Simulation summary

## type-A NiSi2 on silicon doped at 3 × 10²⁰ cm⁻³ with platinum first at the interface and phosphorus occupying 1/3 of the sites in plane 0
Our DFT code (LDA) results
work of separation: 2.47 J/m²
Fermi level's depth in the slab's own bands: 0.00 eV
log10 of the n-type contact resistivity: -9.23 Ω cm²
log10 of the p-type contact resistivity: -8.88 Ω cm²

## 1.8 nm HfO2 film on 0.5 nm SiO2 with a top electrode of TiN, 3 N in the oxygen atomic layer and 4 Re in the contact layer
GGA-PBE results
work of separation: 6.19 J/m²

## B-type CoSi2/Si (2/3 P in plane 2, doping 3 × 10²⁰ cm⁻³)
GGA-PBEsol results
work of separation: 2.85 J/m²
Fermi level's depth in the slab's own bands: 0.069 eV

## TiC/HfO2 (2.2 nm)/SiO2 (0.4 nm) gate stack with 1 Al in the cap plane, 3 vacancies in the oxygen plane, 4 vacancies in the contact plane and 3 O in the second plane
GGA-PBE results
work of separation: 8.91 J/m²

## Σ5(210) symmetric tilt grain boundary of W doped with B
GGA-PBE results
work of separation: 5.53 J/m²
embrittling potency: -1.02 eV per solute
segregation energy of the least bound solute: -4.45 eV
boundary expansion: 0.464 Å

## copper Σ5(210) tilt boundary with carbon and zirconium impurities
Our DFT code (PBE) results
work of separation: 2.64 J/m²
segregation energy: -1.55 eV per solute
boundary expansion: 1.07 Å

## Pt electrode with a contact layer of Ru on −0.5%-strained, BO2-terminated BaZrO3 surface-modified with Ca and Ti
Our DFT code (LDA) results
work of separation: 4.32 J/m²

## Σ5(310) symmetric tilt grain boundary of Cu doped with Y
GGA-PBE results
work of separation: 2.85 J/m²
segregation energy: -2.18 eV per solute
embrittling potency: -0.614 eV per solute
segregation energy of the least bound solute: -2.18 eV

## WC electrode on the HfO2/SiO2 bilayer (2.3 nm/0.5 nm) with 2 C at the O plane and 1 Y at the cap plane
GGA-PBE results
work of separation: 6.98 J/m²

## MoC/HfO2 (2.4 nm)/SiO2 (0.7 nm) with 1 Al in the cap plane
GGA-PBE results
work of separation: 2.93 J/m²

## HfN/HfO2 (1.8 nm)/SiO2 (0.7 nm) stack with 2 Al in the cap plane, 3 vacancies in the oxygen plane and 4 vacancies in the contact plane
PBEsol rigid separation results
work of separation: 7.14 J/m²

## ZrN/HfO2 (1.8 nm)/SiO2 (0.7 nm) stack with 1 Zr in the cap plane, 3 vacancies in the oxygen plane and 4 vacancies in the contact plane
GGA-PBE results
work of separation: 8.85 J/m²

## La/ZnSe(3 ML)/Ge(110)
GGA-PBEsol results
work of separation: 1.09 J/m²

## Ag on 3-plane AlAs on Ge(110)
GGA-PBEsol results
work of separation: 1.84 J/m²

## 1.4 nm HfO2 film on 0.4 nm SiO2 with a top electrode of TaC, 2 N in the oxygen atomic layer and 3 Ru in the contact layer
GGA-PBEsol results
work of separation: 4.73 J/m²

## NbN/HfO2 (1.4 nm)/SiO2 (0.8 nm) stack with 3 N in the O plane, 4 Ti in the contact plane and 4 C in the second plane
GGA-PBEsol results
work of separation: 7.03 J/m²

## Σ5(210) symmetric tilt grain boundary of Cu doped with Ag
VASP (PBEsol) results
work of separation: 2.75 J/m²
segregation energy: -0.539 eV per solute
embrittling potency: 0.136 eV per solute
segregation energy of the least bound solute: -0.539 eV

## copper Σ5(210) tilt boundary with boron and molybdenum impurities
Our DFT code (PBE) results
work of separation: 3.04 J/m²
segregation energy: -1.55 eV per solute
boundary expansion: 0.910 Å

## contact with 3 atomic layers of ZnSe sandwiched between La and InP(110)
GGA-PBEsol results
work of separation: 0.880 J/m²

## Σ7(21-30) ruthenium bicrystal with B solute at the interface
Our DFT code (PBE) results
work of separation: 5.17 J/m²
embrittling potency: -0.401 eV per solute
segregation energy of the least bound solute: -2.14 eV
boundary expansion: 0.377 Å

## Sc3Si5 on silicon doped at 3 × 10²⁰ cm⁻³ with aluminum occupying 3/3 of the sites in plane 1
Our DFT code (PBE) results
work of separation: 2.20 J/m²
Fermi level's depth in the slab's own bands: 0.00 eV
log10 of the n-type contact resistivity: -9.17 Ω cm²
log10 of the p-type contact resistivity: -8.83 Ω cm²

## La-first Y3Si5-on-Si stack (plane 1 Ga occupancy 2/3, N_dop = 2.5 × 10²⁰ cm⁻³)
Our DFT code (PBE) results
work of separation: 2.27 J/m²
Fermi level's depth in the slab's own bands: 0.00 eV
log10 of the p-type contact resistivity: -8.76 Ω cm²

## Σ5(210) symmetric tilt grain boundary of Mo doped with B
Our DFT code (PBE) results
work of separation: 4.97 J/m²
embrittling potency: -1.01 eV per solute
segregation energy of the least bound solute: -3.55 eV
boundary expansion: 0.467 Å

## Cu Σ5(310) with Nb
GGA-PBE results
work of separation: 3.04 J/m²
segregation energy: -1.40 eV per solute
embrittling potency: -0.862 eV per solute
segregation energy of the least bound solute: -1.40 eV